Calculations on a Ge dopant on an Al site in hexagonal Ti<sub>2</sub>AlC (P6<sub>3</sub>/mmc, #194) with RPBE on r2SCAN geometries (remark: not checked against measurements) yield a heat of solution of germanium (references: bulk Ge and bulk Al) of -0.47 eV.

Calculations on Ge(110) with top-site H termination (one H per top Ge atom) and 6.6 Cl per nm² substituted for H (1.36 nm^2 surface supercell) with r2SCAN+rVV10 (remark: this method missed its lab check on level shifts) yield a ΔE<sub>vac</sub> vs. the unmodified surface (referenced to the potential deep in the slab) of 1.57 eV.

With DFT (r2SCAN), we obtain for Ni on Si's site in HfSiO4 (I41/amd) a r<sub>min</sub>(Ni–O), charge state q = -1 of 1.79 angstrom, a nickel displacement from the lattice site in the -1 charge state of 0.00 angstrom, a r<sub>min</sub>(Ni–O), charge state q = -2 of 1.84 angstrom, a nickel displacement from the lattice site in the -2 charge state of 0.10 angstrom, a r<sub>min</sub>(Ni–O), charge state q = -3 of 1.88 angstrom and a nickel displacement from the lattice site in the -3 charge state of 0.04 angstrom.

With hybrid DFT (HSE06), we obtain for a Sn dopant on a Ga site neighboring a W dopant on an In site in monoclinic InGaZnO<sub>4</sub> (IGZO) (P2/m, #10) (cations ordered, In site, first shell of 6 O with mean distance 2.19 Å, m<sub>tot</sub> = 1 μB at q = +3 and 2 μB at q = +2) (remark: the same atoms are lower as another defect; the pair isn't bound at some charges; from an extrapolated curve; such values missed their lab check) a reorganisation energy λ for q = +2, starting at the q = +3 equilibrium geometry of 0.95 eV and a Huang–Rhys factor for lattice relaxation after the charge-state change +3 → +2, evaluated in charge state +2 of 27.

With harmonic transition-state theory on r2SCAN+rVV10//rev-vdW-DF2, we obtain for C<sub>2</sub>H<sub>2</sub>* dissociation to 2 CH* on CoAl(110) (mixed Al/Co termination) with an AlCl coverage of 4.4 nm⁻² (cell cross-section 0.91 nm^2) (remark: the same calculation in rev-vdW-DF2 missed its lab check on clean surfaces' barriers; the barrier may be too high, as the path starts above the reactants' lowest state; any barrier to entering the layer is left out; the slab's lower magnetic state isn't used) a log10 of the reactive sticking probability at 300 °C, assuming no blocking by the layer of 0.0.

With HSE06 ΔSCF on r2SCAN geometries, we obtain for a Pd dopant on a Si site in 4H-silicon carbide (4H polytype, charge +2, on the Si site with 4 C at 1.89 to 1.90 Å, atom: C with 3 Si at 1.90 Å and 1 Pd at 2.02 Å, 2.0 Å from the defect) (remark: such values missed their lab check; less sure, as charge may have moved towards the hole) a C 1s XPS chemical shift vs. the equivalent site in the defect-free crystal of 1.72 eV and a C 1s XPS chemical shift vs. the mean of all carbon sites in the defect-free crystal of 1.74 eV.

With r2SCAN+rVV10, we obtain for a wurtzite Al<sub>0.86</sub>B<sub>0.14</sub>N(0001) film sandwiched between two W(111) electrodes under short-circuit boundary conditions (8 cation planes thick, ordered alloy with zigzag chains of the rarer cation, bcc W strained to fit the film, abrupt single-domain model, planes counted from the interface that the polarization points away from) (remark: not checked against measurements) a polar cation–anion off-centring along the film normal in cation layer 7 of 0.55 angstrom and a polar cation–anion off-centring along the film normal in cation layer 8 of 0.60 angstrom.

Calculations on a Tc dopant on a Si site in quartz (silica) (P3<sub>2</sub>21, #154) (charge 0, spin 1/2, about C2 symmetry, nucleus: O with 2 Si at 1.62 Å, 3.5 Å from the atom with the most spin, mean of 2 alike) with hybrid DFT (HSE06) (remark: the ground state is unsure) yield an isotropic hyperfine interaction with the oxygen-17 nucleus of -0.57 MHz, an electron–nuclear dipolar coupling constant T for ¹⁷O (A∥ = A<sub>iso</sub> + 2T) of -0.30 MHz, a ¹⁷O quadrupolar coupling constant C<sub>Q</sub> of -5.39 MHz, an electric field gradient asymmetry parameter of 0.25, a Voronoi spin population of the atom of 0.000 electrons and an integrated p spin density inside the atomic PAW sphere of 0.001 electrons.